DFT results

Cu7Se4 [P-43m] by DFT-LDA -> crystal density 7.26 g/cc, energy relative to competing phases 90 meV atom⁻¹, density of states at the Fermi energy 0.32 per eV per atom
Ca₅LaCu₁₆Al₇ [P4/mmm, tetragonal] by r2SCAN meta-GGA -> crystal density 5.38 g/cc, energy relative to competing phases 38 meV atom⁻¹, cohesive energy (E_coh) 3.76 eV per atom, density of states at the Fermi energy 0.42 per eV per atom
Sc₁₀C₃O₈ [P1̄, triclinic] by r2SCAN meta-GGA -> crystal density 4.09 g/cc, energy relative to competing phases 18 meV atom⁻¹, cohesive energy (E_coh) 6.86 eV per atom, density of states at the Fermi energy 0.18 per eV per atom
Sc₂CrMo₂O₁₂ [Fmm2, orthorhombic] by r²SCAN+rVV10 -> crystal density 3.68 g/cc, energy relative to competing phases 65 meV atom⁻¹, cohesive energy (E_coh) 5.95 eV per atom
Mo₄₁C₃₈ [Imm2, orthorhombic] by DFT (PBEsol) -> crystal density 8.90 g/cc, energy relative to competing phases 40 meV atom⁻¹, density of states at the Fermi energy 0.24 per eV per atom
MgHfSe₃ [R3̄, rhombohedral] by r2SCAN meta-GGA -> crystal density 6.10 g/cc, energy relative to competing phases 60 meV atom⁻¹, cohesive energy (E_coh) 4.59 eV per atom
LiCuI2 [I-42d] by r2SCAN meta-GGA -> crystal density 4.50 g/cc, energy relative to competing phases 24 meV atom⁻¹, cohesive energy (E_coh) 2.77 eV per atom
KTaMoSe4 [Pmm2] by r²SCAN+rVV10 -> crystal density 6.17 g/cc, cohesive energy (E_coh) 4.77 eV per atom